DFT results

| compound | system | functional | kinetic energy of the Si along the normal (at 71.06 fs) [eV] | kinetic energy of the Si along the normal (at 90.51 fs) [eV] | kinetic energy of the Si along the normal (at 113 fs) [eV] |
|---|---|---|---|---|---|
| bare NiSi(010), in the setting Pnma, whose b is the shortest axis | recoil ejection of Si from the surface, kick 25° from the outward normal at a random open azimuth to the Si atom, which has 4 Si-Ni and 1 Si-Si bonds to the surface and lies 0.01 Å below the highest atom, 1.13 nm² cell at 0 K, one trajectory after a recoil of 9.137 eV | r2SCAN molecular dynamics | 1.15 | 0.77 | 0.59 |